When AgPt3 in Cmmm (uniaxial strain ε = -1% along [001]) is calculated with DFT-PBEsol, the distance from platinum to the furthest atom in its first coordination sphere is 2.796 angstrom and the average lateral strain is 0.317 %.
We ran DFT-PBE on PtSi3Ti4 in Pm (uniaxial strain ε = +1.5% along [001]) and found that its distance from platinum to the furthest atom in its first coordination sphere is 2.843 angstrom and its average lateral strain is -0.492 %.
We ran DFT-PBEsol on PtSi4Ti2Zr in Pm (-1.5% isotropic strain within the (001) plane) and found that its distance from platinum to the furthest atom in its first coordination sphere is 2.983 angstrom and its ε_⊥ (normal to the (001) plane) is 3.132 %.
We ran DFT-PBEsol on Ag2H2Pt in Immm (uniaxial strain ε = -0.75% along [010]) and found that its distance from platinum to the furthest atom in its first coordination sphere is 1.682 angstrom and its average lateral strain is 0.273 %.
When Pt3Se4Te2 in C2/m (at 1 gigapascals) is calculated with DFT-PBE, the distance from platinum to the furthest atom in its first coordination sphere is 2.677 angstrom and the relative volume variation is -3.724 %.
We ran DFT-PBEsol on IrPt7 in Cmmm and found that its distance from platinum to the furthest atom in its first coordination sphere is 2.789 angstrom.
We ran PBE+D3(BJ) on Pt3S6Se2Ta in P2/m (-2% isotropic strain within the (100) plane) and found that its distance from platinum to the furthest atom in its first coordination sphere is 2.547 angstrom and its ε_⊥ (normal to the (100) plane) is 2.738 %.
When NiPtSi2 in Pmn21 (uniaxial strain ε = +1% along [010]) is calculated with DFT-PBEsol, the distance from platinum to the furthest atom in its first coordination sphere is 2.822 angstrom and the average lateral strain is -0.345 %.